Simulation summary

We ran DD-r²SCAN on Cr on La's site in hexagonal La2O3 (P-3m1) (net spin 3 μB at charge 0 and 4 μB at charge -1) (remark: such values missed their lab check) and found that its relaxation energy in charge state 0, from the equilibrium geometry of charge state -1 is 1.83 eV and its relaxation energy in charge state -1, from the equilibrium geometry of charge state 0 is 1.95 eV.

When the (Si_Ga–H_i) defect complex in hexagonal GaN (net spin 1 μB at charge +1 and 0 μB at charge 0) is calculated with HISS (remark: one charge is never the lowest (negative U); the pair isn't bound at some charges; such values missed their lab check), the relaxation energy in charge state +1, from the equilibrium geometry of charge state 0 is 1.28 eV, the Huang–Rhys S of the final charge state +1 after a vertical transition at the geometry of charge state 0 is 24, the effective vibrational quantum ħΩ at charge +1 along the generalized coordinate Q between charge states +1 and 0 is 51 meV, the relaxation energy in charge state 0, from the equilibrium geometry of charge state +1 is 1.47 eV, the Huang–Rhys S of the final charge state 0 after a vertical transition at the geometry of charge state +1 is 21 and the effective vibrational quantum ħΩ at charge 0 along the generalized coordinate Q between charge states +1 and 0 is 67 meV.

When the Vac_S defect in zinc-blende ZnS (net spin 1 μB at charge -1 and 0 μB at charge -2) is calculated with HISS (remark: such values missed their lab check), the relaxation energy in charge state -1, from the equilibrium geometry of charge state -2 is 0.63 eV, the Huang–Rhys S of the final charge state -1 after a vertical transition at the geometry of charge state -2 is 34, the effective vibrational quantum ħΩ at charge -1 along the generalized coordinate Q between charge states -1 and -2 is 17 meV, the relaxation energy in charge state -2, from the equilibrium geometry of charge state -1 is 0.67 eV, the Huang–Rhys S of the final charge state -2 after a vertical transition at the geometry of charge state -1 is 31 and the effective vibrational quantum ħΩ at charge -2 along the generalized coordinate Q between charge states -1 and -2 is 20 meV.

When the Sr_Al defect in w-AlN (net spin 1 μB at charge 0 and 0 μB at charge -1) is calculated with HSE (remark: such values missed their lab check), the relaxation energy in charge state 0, from the equilibrium geometry of charge state -1 is 0.72 eV, the Huang–Rhys S of the final charge state 0 after a vertical transition at the geometry of charge state -1 is 18, the effective vibrational quantum ħΩ at charge 0 along the generalized coordinate Q between charge states 0 and -1 is 32 meV, the relaxation energy in charge state -1, from the equilibrium geometry of charge state 0 is 0.85 eV, the Huang–Rhys S of the final charge state -1 after a vertical transition at the geometry of charge state 0 is 21 and the effective vibrational quantum ħΩ at charge -1 along the generalized coordinate Q between charge states 0 and -1 is 35 meV.

When the (C_Si–N_Si) defect complex in diamond cubic Si (net spin 1 μB at charge 0 and 0 μB at charge -1) is calculated with DD-r²SCAN (remark: such values missed their lab check), the relaxation energy in charge state 0, from the equilibrium geometry of charge state -1 is 0.11 eV, the Huang–Rhys S of the final charge state 0 after a vertical transition at the geometry of charge state -1 is 3.1, the effective vibrational quantum ħΩ at charge 0 along the generalized coordinate Q between charge states 0 and -1 is 36 meV, the relaxation energy in charge state -1, from the equilibrium geometry of charge state 0 is 0.11 eV, the Huang–Rhys S of the final charge state -1 after a vertical transition at the geometry of charge state 0 is 3.1 and the effective vibrational quantum ħΩ at charge -1 along the generalized coordinate Q between charge states 0 and -1 is 37 meV.

We ran DD-r²SCAN on the (Li_Zn–N_O) defect complex in monoclinic InGaZnO4 (P2/m, no. 10) (with its cations ordered, on the O site with 2 Ga + 2 Zn neighbours at a mean 2.03 Å, net spin 1 μB at charge +1 and 0 μB at charge 0) (remark: one charge is never the lowest (negative U); such values missed their lab check) and found that its relaxation energy in charge state +1, from the equilibrium geometry of charge state 0 is 1.46 eV, its Huang–Rhys S of the final charge state +1 after a vertical transition at the geometry of charge state 0 is 41, its effective vibrational quantum ħΩ at charge +1 along the generalized coordinate Q between charge states +1 and 0 is 32 meV, its relaxation energy in charge state 0, from the equilibrium geometry of charge state +1 is 1.62 eV, its Huang–Rhys S of the final charge state 0 after a vertical transition at the geometry of charge state +1 is 44 and its effective vibrational quantum ħΩ at charge 0 along the generalized coordinate Q between charge states +1 and 0 is 34 meV.

We ran r²SCAN on the Mn_Ti defect in anatase (TiO2) (net spin 3 μB at charge 0 and 4 μB at charge -1) (remark: such values missed their lab check) and found that its relaxation energy in charge state 0, from the equilibrium geometry of charge state -1 is 0.89 eV, its Huang–Rhys S of the final charge state 0 after a vertical transition at the geometry of charge state -1 is 14, its effective vibrational quantum ħΩ at charge 0 along the generalized coordinate Q between charge states 0 and -1 is 53 meV and its effective vibrational quantum ħΩ at charge -1 along the generalized coordinate Q between charge states 0 and -1 is 50 meV.

We ran HISS on Pt on Zr's site in monoclinic ZrO2 (P21/c) (net spin 0 μB at charge -2 and 1 μB at charge -3) (remark: one charge is never the lowest (negative U); from an extrapolated curve; such values missed their lab check) and found that its relaxation energy in charge state -3, from the equilibrium geometry of charge state -2 is 1.42 eV and its Huang–Rhys S of the final charge state -3 after a vertical transition at the geometry of charge state -2 is 32.